single Fe adatom on bare CoSi2(111), ending in a Si-Co-Si trilayer by r²SCAN+rVV10 → shortest interatomic distance to Co at the top of the lowest hopping barrier 2.22 angstrom, height above the topmost atom of the clean surface at the saddle point of the lowest-barrier hop 1.40 angstrom, Bader charge in the transition state (TS) of the easiest hop 0.44 e, adatom spin moment magnitude (Hirshfeld) at the lowest-barrier hopping saddle point 3.34 μ_B